DFT results

PET-OMat-S (machine-learned potential) predicts that a neutral Cr vacancy (next to 3 Cr, 5 Mo and 6 W) in WMoCr in P3m1 (36-atom cell, from the pure elements) has a formation enthalpy of 2.73 eV.

PET-OMat-S (machine-learned potential) predicts that a neutral Sb vacancy in Zr6RhSb2 in P31m (27-atom cell, from the pure elements) has a formation enthalpy of 3.85 eV.

rev-vdW-DF2 gives a neutral Ge-on-Sn antisite (site 1 of 2) in SnGe5 in P3m1 (48-atom cell, Sn-rich) (remark: doubtful: it includes the strain energy of another functional's geometry) a formation enthalpy of -0.49 eV.

HSE predicts that a neutral Nb vacancy in BaSnNb2O8 in P-1 (36-atom cell, from the pure elements) has a formation enthalpy of 13.24 eV.

r²SCAN gives a neutral Ag vacancy (site 1 of 2) in Ag2In2GeSe6 in Cc (44-atom cell, from the pure elements) a formation enthalpy of 1.06 eV.

HSE predicts that a neutral Ni vacancy (site 3 of 5) in Mn2FePdNi8 in Amm2 (24-atom cell, from the pure elements) (remark: doubtful: it includes the strain energy of another functional's geometry) has a formation enthalpy of 2.34 eV.

PET-OMat-S (machine-learned potential) gives a neutral As vacancy (next to 1 Al and 3 Ga) in Ga4Al3As7 in R3 (42-atom cell, from the pure elements) a formation enthalpy of 3.19 eV.

GGA-PBEsol predicts that a neutral Si antisite on the Ni site in Hf2NiSi3 in Fmmm (36-atom cell, from the pure elements) has a formation enthalpy of 3.04 eV.

HSE gives a neutral La vacancy in LaRhSb2 in C2/m (32-atom cell, from the pure elements) (remark: doubtful: it includes the strain energy of another functional's geometry) a formation enthalpy of 3.96 eV.

PET-OMAD-S (machine-learned potential) predicts that a neutral Si vacancy (next to 3 Hf, 5 Si and 2 Ti) in Hf2Ti2GeSi7 in C2 (24-atom cell, from the pure elements) has a formation enthalpy of 2.44 eV.

HSE gives a neutral Ge vacancy (site 6 of 6) in Ge6SSe3Te2 in P3m1 (36-atom cell, from the pure elements) (remark: doubtful: it includes the strain energy of another functional's geometry) a formation enthalpy of 0.48 eV.

r²SCAN predicts that a neutral Bi vacancy in BaCuBiTe3 in P-1 (36-atom cell, from the pure elements) has a formation enthalpy of 1.86 eV.

r2SCAN+D3(BJ) gives a neutral Se vacancy (4-fold site) in ScZr4Se8 in R-3m (26-atom cell, from the pure elements) a formation enthalpy of 4.15 eV.

HSE06+D3(BJ) predicts that a neutral vanadium vacancy (9-fold site) in V3Te2 in I4/mmm (25-atom cell, Te-rich) (remark: doubtful: it includes the strain energy of another functional's geometry) has a formation enthalpy of 1.81 eV.

LAK predicts that a neutral La vacancy (next to 16 Al) in La2AgAl7 in P4mm (40-atom cell, from the pure elements) (remark: doubtful: it includes the strain energy of another functional's geometry) has a formation enthalpy of 3.75 eV.

r²SCAN predicts that a neutral Sr vacancy (4-fold site) in Sr6ZnBi2 in P31m (27-atom cell, from the pure elements) has a formation enthalpy of 0.49 eV.

PET-OMat-S (machine-learned potential) predicts that a neutral Ge vacancy (site 5 of 6) in Ge11Si in P-4m2 (48-atom cell, Ge-rich) has a formation enthalpy of 2.34 eV.

GGA-PBEsol predicts that a neutral Al vacancy (next to 4 As) in Al6PAs5 in C222 (48-atom cell, from the pure elements) (remark: doubtful) has a formation enthalpy of 4.14 eV.

r2SCAN-L predicts that a neutral C interstitial in HfZrCS in P-3m1 (32-atom cell, from the pure elements) (remark: doubtful: it includes the strain energy of another functional's geometry) has a formation enthalpy of 2.78 eV.

r2SCAN+D3(BJ)-ATM predicts that a neutral Nb antisite on the Ge site in CrSi2-type niobium digermanide (27-atom cell, Ge-rich) has a formation enthalpy of 2.39 eV.

HSE predicts that a neutral Ag vacancy (site 6 of 6) in Ag11CuSn3Sb in Pmm2 (32-atom cell, from the pure elements) (remark: doubtful: it includes the strain energy of another functional's geometry) has a formation enthalpy of 0.54 eV.

HSE predicts that neutral interstitial C in Mo2N3 in Cm (30-atom cell, N-rich) (remark: doubtful: it includes the strain energy of another functional's geometry) has a formation enthalpy of 3.12 eV.

HSE gives a neutral F interstitial in BaAg2ZnF8 in P-1 (36-atom cell, from the pure elements) (remark: doubtful: it includes the strain energy of another functional's geometry) a formation enthalpy of -0.91 eV.

HSE predicts that a neutral Te interstitial in Nb2W2STe7 in P3m1 (36-atom cell, from the pure elements) (remark: doubtful: it includes the strain energy of another functional's geometry) has a formation enthalpy of 2.02 eV.

HSE predicts that a neutral As-on-Ni antisite (4-fold site) in La2PdNi3As4 in P-4m2 (30-atom cell, from the pure elements) (remark: doubtful: it includes the strain energy of another functional's geometry) has a formation enthalpy of 1.00 eV.

HSE gives neutral interstitial Li in NbW3Se5Te3 in P3m1 (36-atom cell, from the pure elements) (remark: doubtful: it includes the strain energy of another functional's geometry) a formation enthalpy of -0.85 eV.

r²SCAN predicts that a neutral Zr antisite on the Ga site in Zr4IrGa in P4/mcc (24-atom cell, from the pure elements) has a formation enthalpy of 2.12 eV.

r²SCAN predicts that a neutral Rh antisite on the Sc site in ScRhNiZn in F-43m (32-atom cell, from the pure elements) has a formation enthalpy of 2.15 eV.

r²SCAN gives a neutral Pt antisite on the Au site in BaMg2PtAu in I4mm (25-atom cell, from the pure elements) a formation enthalpy of -0.40 eV.

GGA-PBEsol predicts that a neutral C vacancy in Nb3AlC in Cmcm (30-atom cell, from the pure elements) has a formation enthalpy of 2.62 eV.

MACE-MPA-0 (machine-learned potential) gives a neutral As vacancy (next to 6 Ir and 3 Zr) in ZrIrAs in P31m (27-atom cell, from the pure elements) a formation enthalpy of 0.24 eV.

r2SCAN+SOC gives a neutral Sb interstitial in La3Sb in Pm-3m (32-atom cell, Sb-rich) (remark: doubtful: it includes the strain energy of another functional's geometry) a formation enthalpy of 0.61 eV.